Computed values

When orthorhombic hafnium titanium nitride Hf₂Ti₂N [Cmmm] is calculated with HSE06 hybrid DFT, the DOS near EF (about ±0.4 eV) is 0.435 states/eV per atom. When a neutral vacant Ti site (Va_Ti) (site 2 of 2) in monoclinic titanium selenide Ti₂Se₃ [P2₁/m] (periodic cell with 30 atoms) is calculated with AM05, the DOS near EF (about ±0.4 eV) is 0.637 states/eV per atom. We ran r2SCAN meta-GGA on neutral Zn on the Mg site (Zn_Mg) in hexagonal intermetallic Mg₂Cu₃Zn [P6₃/mmc] (periodic cell with 36 atoms) and found that its DOS near EF (about ±0.4 eV) is 0.330 states/eV per atom. We ran r2SCAN+D3(BJ) on a substitutional Cl impurity at the S site (Cl_S) in hexagonal titanium sulfide TiS [P6̄m2] (1 out of 27) and found that its DOS near EF (about ±0.4 eV) is 0.272 states/eV per atom. When Sb substituting for Te (site 2 of 2) in Pt2S2SeTe [P3m1] (1 in 6) is calculated with HSE06+D3(BJ) (remark: doubtful: it relaxed to a cell whose proportions differ from the given one's by over 8%), the DOS near EF (about ±0.4 eV) is 0.119 states/eV per atom. When tetragonal nickel gallium phosphide Ni₇GaP₂ [I4/mmm] is calculated with DFT-LDA, the DOS near EF (about ±0.4 eV) is 0.544 states/eV per atom. We ran optB86b-vdW on tetragonal palladium manganese telluride Pd₂MnTe₄ [I4₁/amd] and found that its DOS near EF (about ±0.4 eV) is 0.663 states/eV per atom, its DOS spin polarization near EF is -12.60 % and its largest on-site spin moment is 2.918 μ_B. When a neutral vacant Ge site (Va_Ge) (site 2 of 2) in orthorhombic Sn₅Ge₂Si₃ [Imm2] (periodic cell with 30 atoms) is calculated with DFT-LDA, the DOS near EF (about ±0.4 eV) is 0.253 states/eV per atom. When rock-salt InSe is calculated with rSCAN, the DOS near EF (about ±0.4 eV) is 0.424 states/eV per atom. When a substitutional Ge impurity at the Si site (Ge_Si) in trigonal scandium zinc silicide Sc₃Zn₄Si₂ [P31m] (1 out of 6) is calculated with HSE06 hybrid DFT, the DOS near EF (about ±0.4 eV) is 0.294 states/eV per atom. We ran HSE06 hybrid DFT on rhombohedral intermetallic Ca₄Ag₂InGa [R3̄m] and found that its DOS near EF (about ±0.4 eV) is 0.521 states/eV per atom. When a substitutional Mg impurity at the Zn site (Mg_Zn) (12-fold site) in monoclinic intermetallic YPd₄Zn₈ [C2/m] (1 out of 16) is calculated with r2SCAN meta-GGA, the DOS near EF (about ±0.4 eV) is 0.420 states/eV per atom. When trigonal molybdenum nitride MoN [P3m1] is calculated with DFT-LDA, the DOS near EF (about ±0.4 eV) is 0.552 states/eV per atom. When a neutral vacant Sc site (Va_Sc) in rhombohedral intermetallic Sc₂Fe₃Ir [R3̄m] (periodic cell with 24 atoms) is calculated with MVS, the DOS near EF (about ±0.4 eV) is 0.693 states/eV per atom, the DOS spin polarization near EF is -47.62 %, the total spin magnetic moment of the cell is 28.19 μ_B and the largest on-site spin moment is 2.825 μ_B. We ran HSE06 hybrid DFT on rhombohedral platinum nickel lead oxide PtNiPb₂O₆ [R3] (remark: not the ground state) and found that its DOS near EF (about ±0.4 eV) is 0.068 states/eV per atom, its DOS spin polarization near EF is -5.34 % and its largest on-site spin moment is 1.734 μ_B. When In8P3Sb5 [P4mm] is calculated with r2SCAN+SOC, the DOS near EF (about ±0.4 eV) is 0.372 states/eV per atom.